Simulation summary

an N vacancy with added 2 H near the interface of Si3N4 on Si(001) (0.3 Å into the amorphous Si3N4 from interface 1) was studied in r²SCAN (remark: one site in one model; this method missed its lab check), where its d(N-H), q = +1 equals 1.012 Å, its harmonic N-H stretch frequency at charge +1 equals 3473 cm^-1, its anharmonic N–H stretching frequency, charge state +1 equals 3300 cm^-1, its harmonic N–deuterium stretch wavenumber, q = +1 equals 2538 cm^-1 and its anharmonically corrected N-D stretch wavenumber for charge state +1 equals 2445 cm^-1.
an O vacancy with added H near the interface of Al2SiO5 on GaN(0001) (1.1 Å into the amorphous Al2SiO5 from interface 2, the N face, (000-1), of GaN against Al2SiO5) was studied in r²SCAN (remark: one site in one model; the passivant doesn't stay bonded at the defect; its depth differs with its charge; this method missed its lab check), where its d(N-H), q = +3 equals 1.017 Å, its harmonic N-H stretch frequency at charge +3 equals 3475 cm^-1, its anharmonic N–H stretching frequency, charge state +3 equals 3328 cm^-1, its harmonic N–deuterium stretch wavenumber, q = +3 equals 2539 cm^-1 and its anharmonically corrected N-D stretch wavenumber for charge state +3 equals 2460 cm^-1.
Within r²SCAN, an O vacancy with added NH near the interface of Al2O3 on GaN(0001) (0.8 Å inside the a-Al$_2$O$_3$ layer, measured from interface 1 with the Ga-face (0001) of GaN) (remark: one site in one model; this method missed its lab check) is found to have a d(N-H), q = 0 of 1.019 Å, a harmonic N-H stretch frequency at charge 0 of 3451 cm^-1, an anharmonic N–H stretching frequency, charge state 0 of 3303 cm^-1, a harmonic N–deuterium stretch wavenumber, q = 0 of 2521 cm^-1 and an anharmonically corrected N-D stretch wavenumber for charge state 0 of 2442 cm^-1.
Within r²SCAN, a •N≡Si2Ga dangling bond with an added H, near the interface of Si$_3$N$_4$ on polar-face GaN (1.4 Å inside the a-Si$_3$N$_4$ layer, measured from interface 1 with the Ga-face (0001) of GaN) (remark: one site in one model; this method missed its lab check) is found to have a d(N-H), q = 0 of 1.027 Å, a harmonic N-H stretch frequency at charge 0 of 3342 cm^-1, an anharmonic N–H stretching frequency, charge state 0 of 3182 cm^-1, a harmonic N–deuterium stretch wavenumber, q = 0 of 2442 cm^-1 and an anharmonically corrected N-D stretch wavenumber for charge state 0 of 2356 cm^-1.
a Ga dangling bond with three N back-bonds and added NH$_2$ near the SiO$_2$ interface on the polar faces of GaN (depth 0.6 Å in the GaN, Ga-polar (0001) face against SiO$_2$, interface 1) was studied in r²SCAN (remark: one site in one model; the passivant also bonds to other atoms; its depth differs with its charge; this method missed its lab check), where its d(N-H), q = 0 equals 1.017 Å, its harmonic N-H stretch frequency at charge 0 equals 3473 cm^-1, its anharmonic N–H stretching frequency, charge state 0 equals 3323 cm^-1, its harmonic N–deuterium stretch wavenumber, q = 0 equals 2538 cm^-1 and its anharmonically corrected N-D stretch wavenumber for charge state 0 equals 2457 cm^-1.